Task: estimate the DFT (r2SCAN) result for Ag5AuF2 (space group #139).
Answer: shortest Ag–F bond length 2.59 angstrom, nearest-neighbour spacing d(Ag–Ag) 2.89 angstrom and shortest Ag–Au bond length 2.89 angstrom

Q: What does DFT (r2SCAN) give for Mg2Au4InSn (space group R-3m)?
A: The shortest Mg–Au bond length is 2.86 angstrom, the shortest Au–In bond length is 2.88 angstrom and the shortest Au–Sn bond length is 2.93 angstrom.

Task: estimate the DFT (r2SCAN) result for Ca7RhN6 (space group #72).
Answer: shortest Rh–N bond length 1.99 angstrom and shortest Ca–N bond length 2.33 angstrom

Q: What does DFT (r2SCAN) give for CrNiPt3 (space group #63)?
A: The shortest Cr–Pt bond length is 2.63 angstrom and the shortest Ni–Pt bond length is 2.63 angstrom.

Q: What does r2SCAN+rVV10 give for C10H10O3 (space group #2)?
A: The shortest H–O bond length is 1.02 angstrom, the shortest C–H bond length is 1.08 angstrom, the shortest C–O bond length is 1.24 angstrom and the nearest-neighbour spacing d(C–C) is 1.35 angstrom.

Task: estimate the DFT (r2SCAN) result for SrZr2F10 (space group #15).
Answer: shortest Zr–F bond length 1.98 angstrom and shortest Sr–F bond length 2.48 angstrom

Task: estimate the DFT (r2SCAN) result for Ti2AuC MAX phase.
Answer: shortest Ti–C bond length 2.12 angstrom and shortest Ti–Au bond length 2.86 angstrom

Task: estimate the r2SCAN+rVV10 result for (H3O)Cl·H2O (space group #14).
Answer: shortest O–H bond length 0.98 angstrom and shortest H–Cl bond length 1.99 angstrom

Q: What does DFT (r2SCAN) give for YNiSiN (space group #129)?
A: The shortest Si–N bond length is 1.76 angstrom, the shortest Ni–Si bond length is 2.24 angstrom and the shortest Y–N bond length is 2.29 angstrom.

Q: What does DFT (r2SCAN) give for Mg3Zr5 (space group #65)?
A: The nearest-neighbour spacing d(Mg–Mg) is 2.93 angstrom and the nearest-neighbour spacing d(Zr–Zr) is 3.07 angstrom.

Task: estimate the DFT (r2SCAN) result for ScRh2Zn (space group #225).
Answer: shortest Rh–Zn bond length 2.68 angstrom and shortest Sc–Rh bond length 2.68 angstrom

Task: estimate the DFT (r2SCAN) result for Sr2MgAu2 (space group Immm).
Answer: shortest Mg–Au bond length 2.82 angstrom and shortest Sr–Au bond length 3.29 angstrom

Q: What does r2SCAN+rVV10 give for Y2MgBi (space group #123)?
A: The shortest Y–Bi bond length is 3.30 angstrom and the shortest Y–Mg bond length is 3.33 angstrom.

Q: What does DFT (r2SCAN) give for Ba6PtAg (space group #163)?
A: The shortest Ba–Pt bond length is 3.15 angstrom and the shortest Ba–Ag bond length is 3.38 angstrom.

Task: estimate the DFT (r2SCAN) result for La3PdO (space group Pnma).
Answer: shortest La–O bond length 2.58 angstrom and shortest La–Pd bond length 2.97 angstrom

Q: What does r2SCAN+U give for Fe6O7F5 (space group #1)?
A: The shortest Fe–O bond length is 1.84 angstrom and the shortest Fe–F bond length is 1.96 angstrom.